Simulation summary

La₂PtPd, (11-20) film, about 8 Å thick ({110} on the underlying cubic axes)
functional: DFT (r2SCAN)
work function φ: 3.2 eV

Sr₆RhGa₂ (space group P31m), neutral Vac_Sr (11-fold site), 27-atom cell, from the pure elements
functional: SevenNet-0 (machine-learned potential)
E_form: 0.5 eV

Cu3AgAl4O8 (space group R-3m)
functional: MACE-MPA-0 (machine-learned potential)
bulk elastic modulus: 164 GPa

VMo2TaS8 (space group P-6m2), neutral S vacancy (site 4 of 4), 36-atom cell, from the pure elements
functional: rVV10
E_form: 1.3 eV

Sr₈Ir₄Co₃Pt (space group R3m)
functional: DFT-PBEsol
magnetic moment per atom: 0.3 Bohr magnetons per atom

Ti₆Ga₂N (space group P4/mmm), neutral Ga_Ti (14-fold site), 36-atom cell, from the pure elements
functional: DFT-PBEsol
E_form: 2.4 eV

BaPd₂InAl(100) surface (space group P4/nmm), 9.1 Å film
functional: hybrid DFT (HSE06)
DOS within ~0.2 eV of EF: 0.506 states/eV per atom

CsCl-type PdAl, Au_Pd, 1 in 16
functional: DFT-PBEsol
energy of substitution: 1.0 eV

Ba₂PdAu₃Ga₄ (space group P4̄m2), neutral Pd_Ga (site 1 of 3), 30-atom cell, from the pure elements
functional: PET-OMat-S (machine-learned potential)
E_form: 0.2 eV

YCoGa (space group P31m), Hg_Ga, 1 in 9
functional: DFT (r2SCAN)
remark: doubtful: the cells may differ in a second way, such as a distortion that only some of them made, so their differences needn't come from the stated change
unit-cell parameter a: 6.950 Å
lattice parameter c: 3.781 Å
average bond length at the dopant site (12 nearest neighbors): 2.964 Å

VPO₅ (space group P4/nmm), sheet, 1 layer
functional: DFT (r2SCAN)
CBM effective mass: 2.18 m₀

Pd₂AgSb(110) surface (space group Fm3̄m), 11.4 Å film
functional: hybrid DFT (HSE06)
work function φ: 4.6 eV

TiSi₂ (space group P3₂12), Pb_Si, 1 in 18
functional: DFT (r2SCAN)
energy of substitution: 2.4 eV

Ba₂LaAu(110) surface (space group P4mm), 5.5 Å film
functional: HSEsol+SOC
remark: doubtful: it includes the strain energy of another functional's geometry
E_surf: 0.5 J/m2

Bi₂Sb₄SeTe₈ (space group Cm), sheet, 1 layer
functional: r2SCAN+D3(BJ)
ΔHf: -0.1 eV atom⁻¹

MoMn₂Al (space group Fm3̄m)
functional: PBEsol+SOC
remark: doubtful
magnetic moment per atom: 1.1 Bohr magnetons per atom